Calculated properties

amorphous SiO2 surface model (OH coverage = 4.1 nm⁻²), band of the twist of CH2 bonded to C and N (mixed with the wag of CH2 bonded to C and N; one mode per cell) at the reacting site after the step O-H* + (O)2Hf(NEtMe)2* → (O)3Hf(NEtMe)* + HNEtMe (earlier: Hf(NEtMe)4 binds at O-H and loses NEtMe as HNEtMe, then the grafted group loses NEtMe as HNEtMe to another O-H), computational cell 1.5 nm² in area
functional: r2SCAN+rVV10
remark: not checked against measurements; one small patch, and a learned potential made the glass; the product may have lower forms
infrared band strength per cell for out-of-plane polarisation: 0.7 km/mol

Si(110) slab with H atoms on the remaining surface sites, band of the Ge-H stretch of GeH bonded to Ge and two Si (one mode per cell) at the reacting site before the step CH3* + H* → CH4(g) (at two bonded surface atoms (Ge-CH3 and Ge-H)), computational cell 1.3 nm² in area
functional: DFT-PBEsol
remark: not checked against measurements; rough, from few k-points
total in-plane IR intensity per cell (both components added): 150 km/mol